DFT results

PtRh3V12 (Pmmm, No. 47) | r²SCAN | resistivity times mean free path along worst axis: 14.3 ×10⁻¹⁶ Ω m²
Zr2Ru (Cmcm) | r²SCAN | resistivity times mean free path along worst axis: 19.4 ×10⁻¹⁶ Ω m²
PdRhLaSb2 (P4/nmm, No. 129) | r²SCAN | resistivity times mean free path along worst axis: 38.4 ×10⁻¹⁶ Ω m²
Ba8Pd2Cu (C2/m) | r2SCAN+rVV10 | resistivity times mean free path along worst axis: 75.5 ×10⁻¹⁶ Ω m² | spin polarisation of current: -11 %
Al2Ag (Pmmn, No. 59) | r²SCAN | resistivity times mean free path along worst axis: 10.9 ×10⁻¹⁶ Ω m²
Sc2Si (P4/nmm) | r²SCAN | resistivity times mean free path along worst axis: 29.1 ×10⁻¹⁶ Ω m²
InRu5Zr2Si2 (P4/mbm, No. 127) | r²SCAN | resistivity times mean free path along worst axis: 62.9 ×10⁻¹⁶ Ω m²
Zn2Ni2Ca3Sb4 (P-3m1, No. 164) | r²SCAN | resistivity times mean free path along worst axis: 819 ×10⁻¹⁶ Ω m² | spin polarisation of current: -11 %
Rh4NiLa2Ge3 (P-4m2, No. 115) | r²SCAN | resistivity times mean free path along worst axis: 104 ×10⁻¹⁶ Ω m²
CuZrSi2 (P4/nmm, No. 129) | r²SCAN | resistivity times mean free path along worst axis: 23.4 ×10⁻¹⁶ Ω m²
Ga2ZnAuCa (Imm2, No. 44) | r²SCAN | resistivity times mean free path along worst axis: 12.2 ×10⁻¹⁶ Ω m²
Ga2MgSr3 (P4/mmm, No. 123) | r²SCAN | resistivity times mean free path along worst axis: 19.8 ×10⁻¹⁶ Ω m²
CeNiSi2 (Cmcm) | r²SCAN | resistivity times mean free path along worst axis: 40.5 ×10⁻¹⁶ Ω m²
Y4NiSe2S (P2/m) | r²SCAN | resistivity times mean free path along worst axis: 58.5 ×10⁻¹⁶ Ω m²
Al2Rh2La (I4/mmm, No. 139) | r²SCAN | resistivity times mean free path along worst axis: 18.2 ×10⁻¹⁶ Ω m²
Ga13Pt2 (P-1, No. 2) | r²SCAN | resistivity times mean free path along worst axis: 22.2 ×10⁻¹⁶ Ω m²
ZrAg4 (Pnma) | r²SCAN | resistivity times mean free path along worst axis: 24.2 ×10⁻¹⁶ Ω m²
FeTi3 (Cmcm, No. 63) | r²SCAN | resistivity times mean free path along worst axis: 31.0 ×10⁻¹⁶ Ω m²
LuCuSn (P63/mmc) | r²SCAN | resistivity times mean free path along worst axis: 36.3 ×10⁻¹⁶ Ω m²
ZrY2As3 (I4/mmm, No. 139) | r²SCAN | resistivity times mean free path along worst axis: 22.5 ×10⁻¹⁶ Ω m²
CoHoSi (Pnma, No. 62) | r²SCAN | resistivity times mean free path along worst axis: 29.4 ×10⁻¹⁶ Ω m²
ZnRh2Sr3 (R-3c, No. 167) | r²SCAN | resistivity times mean free path along worst axis: 66.3 ×10⁻¹⁶ Ω m²
Zn3Pt2Mg2 (C2/m, No. 12) | r²SCAN | resistivity times mean free path along worst axis: 21.9 ×10⁻¹⁶ Ω m²
CaLa3Zn2 (P4/mmm) | r²SCAN | resistivity times mean free path along worst axis: 131 ×10⁻¹⁶ Ω m² | spin polarisation of current: -9 %